Computed values

compound	space group	case	functional	remark	result	experimental value
Co2Fe15Nd2	R-3m	-	GGA-PBE	-	lattice constant a 8.536 Å; lattice constant c 12.51 Å	a = 8.56, c = 12.507 Å (Th2Zn17 type, XRD Rietveld refinement)
Ag2Al9Cu	P4/mmm	-	r²SCAN	-	lattice constant a 3.985 Å; lattice constant c 11.97 Å; density 4.561 g/cm³; mean distance to the nearest neighbour 2.784 Å; shortest distance from Ag to its first shell of neighbours 2.818 Å; longest distance from Ag to its first shell of neighbours 2.859 Å	-
CrMnO4	Cmmm	at a pressure of 5 GPa	GGA-PBEsol	-	lattice constant a 6.163 Å; lattice constant b 6.167 Å; lattice constant c 2.838 Å; density 5.263 g/cm³; mean distance to the nearest neighbour 1.866 Å; shortest distance from O to its first shell of neighbours 1.866 Å	-
CaO6SrTi2	Fm-3m	-	GGA-PBEsol	-	lattice constant a 7.726 Å; density 4.601 g/cm³; mean distance to the nearest neighbour 2.091 Å	-
Au6CdZrSe6	R3	at 6 GPa	GGA-PBEsol	-	lattice constant a 7.037 Å; density 11.10 g/cm³; mean distance to the nearest neighbour 2.598 Å; shortest distance from Zr to its first shell of neighbours 2.679 Å; longest distance from Zr to its first shell of neighbours 3.003 Å; change in volume -18.00 %	-
wurtzite CuCl	P63mc	+1.6% uniaxial strain along [1-100]	GGA-PBE	-	lattice constant a 3.856 Å; lattice constant c 6.298 Å; density 4.104 g/cm³; mean distance to the nearest neighbour 2.339 Å; shortest distance from Cu to its first shell of neighbours 2.339 Å; longest distance from Cu to its first shell of neighbours 2.360 Å	unstrained CuCl (cubic, F-43m): density 4.14 g/cm³ (298 K); unstrained CuCl (wurtzite, P63mc): a = 3.91, c = 6.42 Å (high-temperature phase)
Cd6S3Se2Te	Cm	-	DFT-LDA	-	lattice constant a 15.61 Å; lattice constant b 4.219 Å; lattice constant c 10.04 Å; density 5.510 g/cm³; mean distance to the nearest neighbour 2.541 Å; β of the conventional cell 105.6 °	-
CdV2F12	I-42d	-	PBE+U	-	lattice constant a 7.999 Å; lattice constant c 15.98 Å	-
Si7Sn	P-43m	-	GGA-PBE	-	lattice constant a 5.611 Å; density 2.963 g/cm³; mean distance to the nearest neighbour 2.413 Å	-
S4SnTi	-	2D sheet, uniaxially strained by +3% along a shortest lattice vector	GGA-PBE	-	lattice constant a 3.656 Å; lattice constant b 6.248 Å; mean distance to the nearest neighbour 2.495 Å; height between the outermost atoms 2.875 Å; shortest distance from Ti to its first shell of neighbours 2.477 Å; longest distance from Ti to its first shell of neighbours 2.482 Å	-
Ba3O5Ti	I4/mcm	-	DFT-LDA	doubtful	lattice constant a 7.121 Å	-
YFe2Co	R-3m	-	GGA-PBE	-	lattice constant a 5.094 Å; lattice constant c 24.39 Å	-
CuV2S4	Fd-3m	-	GGA-PBEsol	-	lattice constant a 9.706 Å; density 4.266 g/cm³; mean distance to the nearest neighbour 2.246 Å; shortest distance from S to its first shell of neighbours 2.194 Å; longest distance from S to its first shell of neighbours 2.374 Å	a = 9.82 Å (cubic normal spinel, 150 K, synchrotron powder XRD Rietveld), density 4.12 g/cm³ (spinel, X-ray density)
Ag6SnSb	Pmm2	-	GGA-PBEsol	-	lattice constant a 4.749 Å; lattice constant b 5.958 Å; lattice constant c 5.200 Å; density 10.02 g/cm³; mean distance to the nearest neighbour 2.917 Å; shortest distance from Ag to its first shell of neighbours 2.903 Å	-
α-cesium chromium trichloride	P6_3/mmc	magnetic moments reversed on every other (0001) plane	GGA-PBE	-	lattice constant a 7.430 Å; lattice constant c 6.095 Å; density 3.319 g/cm³; mean distance to the nearest neighbour 2.747 Å	CsCrCl3 (hexagonal, CsNiCl3 type, P63/mmc): a = 7.249, c = 6.228 Å
rock-salt titanium nitride	Fm-3m	ε_[111] = -0.75%, uniaxial	GGA-PBEsol	-	lattice constant a 4.199 Å; density 5.551 g/cm³; mean distance to the nearest neighbour 2.100 Å; shortest distance from Ti to its first shell of neighbours 2.100 Å; longest distance from Ti to its first shell of neighbours 2.100 Å; mean transverse strain 0.199 %	unstrained TiN (B1, Fm-3m): a = 4.25 Å; unstrained TiN (face-centred cubic, Fm-3m): density 5.4 g/cm³ (298 K)
BaNiOSe	Cmcm	-	GGA-PBE	-	lattice constant a 4.104 Å; lattice constant b 12.83 Å; lattice constant c 6.235 Å; density 5.888 g/cm³; mean distance to the nearest neighbour 2.284 Å; shortest distance from Se to its first shell of neighbours 2.351 Å	-
C4Fe3Ru	R3	-	DFT-LDA	-	lattice constant a 5.839 Å; lattice constant c 6.977 Å; density 7.658 g/cm³; mean distance to the nearest neighbour 1.874 Å; shortest distance from Ru to its first shell of neighbours 1.960 Å; longest distance from Ru to its first shell of neighbours 2.009 Å	-
Ge4SSe2Te	Pm	+1.5% biaxial strain in the (001) plane	rVV10	-	lattice constant a 4.640 Å; lattice constant b 4.035 Å; lattice constant c 11.24 Å; density 4.798 g/cm³; mean distance to the nearest neighbour 2.587 Å; shortest distance from Te to its first shell of neighbours 2.788 Å	-
Co3O6PdPt2	C2/m	+2.4% (001) biaxial strain	GGA-PBEsol	-	lattice constant a 4.983 Å; lattice constant b 8.630 Å; lattice constant c 6.058 Å; density 10.20 g/cm³; mean distance to the nearest neighbour 1.922 Å; shortest distance from Pt to its first shell of neighbours 1.978 Å	-
ZnTiCl6	R-3	-	GGA-PBEsol	-	lattice constant a 6.005 Å; lattice constant c 16.28 Å; density 3.193 g/cm³; mean distance to the nearest neighbour 2.349 Å	-
LiLaPbP2	Pmmm	-0.75% uniaxial strain along [100]	GGA-PBE	-	lattice constant a 4.050 Å; lattice constant b 4.188 Å; lattice constant c 6.506 Å; density 6.246 g/cm³; mean distance to the nearest neighbour 2.701 Å; shortest distance from La to its first shell of neighbours 3.127 Å	-
KV3Ge2O9	P63/mmc	-	PBE+U	-	lattice constant a 5.995 Å; lattice constant c 13.81 Å	-
CoOPdS	R3m	ε_[0001] = -1.2%, uniaxial	GGA-PBEsol	-	lattice constant a 3.033 Å; lattice constant c 18.84 Å; density 7.084 g/cm³; mean distance to the nearest neighbour 2.007 Å; shortest distance from O to its first shell of neighbours 1.966 Å; longest distance from O to its first shell of neighbours 1.999 Å	-
MgZnO2	Cm	-0.75% biaxial strain in the (001) plane	GGA-PBEsol	-	lattice constant a 11.62 Å; lattice constant b 3.246 Å; lattice constant c 5.641 Å; density 4.292 g/cm³; mean distance to the nearest neighbour 1.964 Å; shortest distance from O to its first shell of neighbours 1.958 Å	-
Hf2I3P3	Pm	+2% (001) biaxial strain	PBE+D3(BJ)	-	lattice constant a 8.011 Å; lattice constant b 3.730 Å; lattice constant c 8.771 Å; density 5.802 g/cm³; mean distance to the nearest neighbour 2.553 Å; shortest distance from P to its first shell of neighbours 2.208 Å	-
anatase hafnium oxide	-	-	GGA-PBEsol	doubtful	lattice constant a 3.967 Å	-
AlGaO3	Cm	-1% (001) biaxial strain	GGA-PBEsol	-	lattice constant a 11.92 Å; lattice constant b 2.954 Å; lattice constant c 5.772 Å; density 4.872 g/cm³; mean distance to the nearest neighbour 1.823 Å; shortest distance from Ga to its first shell of neighbours 1.818 Å	-
CoTe2Zn	P-4m2	+1.5% (001) biaxial strain	GGA-PBEsol	-	lattice constant a 4.224 Å; lattice constant c 5.772 Å; density 6.119 g/cm³; mean distance to the nearest neighbour 2.529 Å; shortest distance from Zn to its first shell of neighbours 2.621 Å; longest distance from Zn to its first shell of neighbours 2.621 Å	-
O6Sr2TiZr	P4/mmm	-	GGA-PBEsol	-	lattice constant a 5.655 Å; lattice constant c 4.035 Å; density 5.281 g/cm³; mean distance to the nearest neighbour 2.138 Å; shortest distance from Ti to another atom 1.935 Å	-
L11 CuNi	R-3m	+2% (0001) biaxial strain	GGA-PBEsol	-	lattice constant a 2.523 Å; lattice constant c 12.04 Å; density 9.174 g/cm³; mean distance to the nearest neighbour 2.480 Å; shortest distance from Cu to its first shell of neighbours 2.480 Å; longest distance from Cu to its first shell of neighbours 2.523 Å	-
HfNb2O8Zr	Pmm2	-	GGA-PBEsol	-	lattice constant a 3.552 Å; lattice constant b 7.082 Å; lattice constant c 5.062 Å; density 7.609 g/cm³; mean distance to the nearest neighbour 2.047 Å; shortest distance from Nb to its first shell of neighbours 2.017 Å	-